Computed values

DFT (r2SCAN) gives Co6 Ni1 Rh1 (P-6m2, #187) an interband ε_2 at 0.5 eV of 58, an interband ε_2 at 0.75 eV of 33, an interband ε_2 at 1 eV of 30, an interband ε_2 at 1.25 eV of 41, an interband ε_2 at 1.5 eV of 50 and an interband ε_2 at 2 eV of 37. DFT (r2SCAN) gives Ca2Pt4Zn3In (P-4m2) an interband ε_2 at 0.5 eV of 64, an interband ε_2 at 0.75 eV of 50, an interband ε_2 at 1 eV of 41, an interband ε_2 at 1.25 eV of 32, an interband ε_2 at 1.5 eV of 28 and an interband ε_2 at 2 eV of 16. DFT (r2SCAN) gives Al1 Ru6 Sc5 (Immm, #71) an interband ε_2 at 0.5 eV of 156, an interband ε_2 at 0.75 eV of 61, an interband ε_2 at 1 eV of 26, an interband ε_2 at 1.25 eV of 13, an interband ε_2 at 1.5 eV of 8.5 and an interband ε_2 at 2 eV of 6.2. DFT (r2SCAN) gives Ga2 Ni1 Sr2 Zn1 (Ibam, #72) an interband ε_2 at 3 eV of 7.7 and an interband ε_2 at 5 eV of 4.6. r²SCAN+rVV10 predicts that Ag2 Br5 Cs2 (P4/mmm, #123) has an interband ε_2 at 0.5 eV of 9.0, an interband ε_2 at 0.75 eV of 1.7, an interband ε_2 at 1 eV of 0.65, an interband ε_2 at 1.25 eV of 1.7, an interband ε_2 at 1.5 eV of 1.2 and an interband ε_2 at 2 eV of 0.63. DFT (r2SCAN) predicts that Cu2 Ge2 La3 Ni2 Si2 (Immm, #71) has an interband ε_2 at 3 eV of 11 and an interband ε_2 at 5 eV of 8.8. DFT (r2SCAN) gives Ir1 Sr2 Zn3 (Fmmm, #69) an interband ε_2 at 0.5 eV of 73, an interband ε_2 at 0.75 eV of 35, an interband ε_2 at 1 eV of 25, an interband ε_2 at 1.25 eV of 15, an interband ε_2 at 1.5 eV of 11 and an interband ε_2 at 2 eV of 9.5. DFT (r2SCAN) gives B2 C1 Ca2 Ru2 (C2/m, #12) an interband ε_2 at 3 eV of 10 and an interband ε_2 at 5 eV of 6.7. DFT (r2SCAN) gives Au3 Ca2 (P4/mbm, #127) an interband ε_2 at 0.5 eV of 24, an interband ε_2 at 0.75 eV of 18, an interband ε_2 at 1 eV of 31, an interband ε_2 at 1.25 eV of 33, an interband ε_2 at 1.5 eV of 28 and an interband ε_2 at 2 eV of 11. DFT (r2SCAN) predicts that Ag2 Al1 Zn3 (C2/m, #12) has an interband ε_2 at 0.5 eV of 134, an interband ε_2 at 0.75 eV of 98, an interband ε_2 at 1 eV of 58, an interband ε_2 at 1.25 eV of 40, an interband ε_2 at 1.5 eV of 31 and an interband ε_2 at 2 eV of 21. DFT (r2SCAN) gives Co1 Ge4 Pd1 Y2 (Amm2, #38) an interband ε_2 at 0.5 eV of 35, an interband ε_2 at 0.75 eV of 36, an interband ε_2 at 1 eV of 29, an interband ε_2 at 1.25 eV of 23, an interband ε_2 at 1.5 eV of 16 and an interband ε_2 at 2 eV of 13. DFT (r2SCAN) gives B2 Ni8 Y1 Zr1 (P6/mmm, #191) an interband ε_2 at 3 eV of 9.8 and an interband ε_2 at 5 eV of 7.4. DFT (r2SCAN) predicts that Dy1 Se2 (P4/nmm, #129) has an interband ε_2 at 3 eV of 2.1 and an interband ε_2 at 5 eV of 12. r²SCAN+U predicts that La3 Mn4 O12 Sr1 (Im-3m, #229) has an interband ε_2 at 3 eV of 0.46 and an interband ε_2 at 5 eV of 3.3. r²SCAN+U predicts that Fe1 Li2 O8 Rh3 (R-3m, #166) has an interband ε_2 at 0.5 eV of 12, an interband ε_2 at 0.75 eV of 7.7, an interband ε_2 at 1 eV of 4.5, an interband ε_2 at 1.25 eV of 0.99, an interband ε_2 at 1.5 eV of 0.14 and an interband ε_2 at 2 eV of 0.74. DFT (r2SCAN) gives Co3 In16 Zr4 (P4/mmm, #123) an interband ε_2 at 0.5 eV of 53, an interband ε_2 at 0.75 eV of 45, an interband ε_2 at 1 eV of 34, an interband ε_2 at 1.25 eV of 30, an interband ε_2 at 1.5 eV of 28 and an interband ε_2 at 2 eV of 22. DFT (r2SCAN) predicts that Sc2IrGa3 (Fmmm) has an interband ε_2 at 3 eV of 16 and an interband ε_2 at 5 eV of 11. DFT (r2SCAN) predicts that Os1 Tm3 (Pnma, #62) has an interband ε_2 at 0.5 eV of 72, an interband ε_2 at 0.75 eV of 50, an interband ε_2 at 1 eV of 36, an interband ε_2 at 1.25 eV of 25, an interband ε_2 at 1.5 eV of 18 and an interband ε_2 at 2 eV of 20. DFT (r2SCAN) gives Ga1 La4 Pd3 (Pmm2, #25) an interband ε_2 at 3 eV of 9.7 and an interband ε_2 at 5 eV of 7.0. DFT (r2SCAN) gives In1 Ir1 Sc2 (P4/mmm, #123) an interband ε_2 at 3 eV of 12 and an interband ε_2 at 5 eV of 14. DFT (r2SCAN) gives Ca2Au12Zn5 (R-3m) an interband ε_2 at 0.5 eV of 124, an interband ε_2 at 0.75 eV of 72, an interband ε_2 at 1 eV of 42, an interband ε_2 at 1.25 eV of 30, an interband ε_2 at 1.5 eV of 19 and an interband ε_2 at 2 eV of 8.9. DFT (r2SCAN) gives As1 Sb2 Sc4 Te1 (P2/m, #10) an interband ε_2 at 0.5 eV of 4.8, an interband ε_2 at 0.75 eV of 7.1, an interband ε_2 at 1 eV of 9.6, an interband ε_2 at 1.25 eV of 10, an interband ε_2 at 1.5 eV of 11 and an interband ε_2 at 2 eV of 11. DFT (r2SCAN) predicts that Au1 Bi2 Rh1 (P-3m1, #164) has an interband ε_2 at 0.5 eV of 44, an interband ε_2 at 0.75 eV of 40, an interband ε_2 at 1 eV of 37, an interband ε_2 at 1.25 eV of 30, an interband ε_2 at 1.5 eV of 33 and an interband ε_2 at 2 eV of 25. r²SCAN+rVV10 predicts that Sb1 Sn1 Te2 Y4 (P2/m, #10) has an interband ε_2 at 0.5 eV of 1.8, an interband ε_2 at 0.75 eV of 1.4, an interband ε_2 at 1 eV of 3.6, an interband ε_2 at 1.25 eV of 6.8, an interband ε_2 at 1.5 eV of 8.8 and an interband ε_2 at 2 eV of 9.6. DFT (r2SCAN) predicts that Mo1 Nb2 W1 (F-43m, #216) has an interband ε_2 at 0.5 eV of 43, an interband ε_2 at 0.75 eV of 35, an interband ε_2 at 1 eV of 27, an interband ε_2 at 1.25 eV of 21, an interband ε_2 at 1.5 eV of 26 and an interband ε_2 at 2 eV of 24. DFT (r2SCAN) gives Cu₂Cd Laves phase (P6₃/mmc, #194) an interband ε_2 at 3 eV of 7.7 and an interband ε_2 at 5 eV of 4.4. DFT (r2SCAN) predicts that As1 In2 Y5 (I4/mcm, #140) has an interband ε_2 at 0.5 eV of 38, an interband ε_2 at 0.75 eV of 24, an interband ε_2 at 1 eV of 25, an interband ε_2 at 1.25 eV of 27, an interband ε_2 at 1.5 eV of 27 and an interband ε_2 at 2 eV of 15. DFT (r2SCAN) gives Ge1 Ir2 Y5 (I4/mcm, #140) an interband ε_2 at 3 eV of 13 and an interband ε_2 at 5 eV of 7.1. DFT (r2SCAN) gives 2H-La₂Ni₇ an interband ε_2 at 0.5 eV of 76, an interband ε_2 at 0.75 eV of 57, an interband ε_2 at 1 eV of 50, an interband ε_2 at 1.25 eV of 41, an interband ε_2 at 1.5 eV of 33 and an interband ε_2 at 2 eV of 26. DFT (r2SCAN) gives Ni2 Ru1 Ti1 (P4/mmm, #123) an interband ε_2 at 0.5 eV of 42, an interband ε_2 at 0.75 eV of 28, an interband ε_2 at 1 eV of 31, an interband ε_2 at 1.25 eV of 46, an interband ε_2 at 1.5 eV of 45 and an interband ε_2 at 2 eV of 45. DFT (r2SCAN) gives Au2 Ge4 Pd2 Sr3 (Immm, #71) an interband ε_2 at 0.5 eV of 33, an interband ε_2 at 0.75 eV of 24, an interband ε_2 at 1 eV of 24, an interband ε_2 at 1.25 eV of 26, an interband ε_2 at 1.5 eV of 22 and an interband ε_2 at 2 eV of 9.9. DFT (r2SCAN) gives Ga1 O1 Sc4 (Cmcm, #63) an interband ε_2 at 0.5 eV of 44, an interband ε_2 at 0.75 eV of 24, an interband ε_2 at 1 eV of 22, an interband ε_2 at 1.25 eV of 18, an interband ε_2 at 1.5 eV of 20 and an interband ε_2 at 2 eV of 19.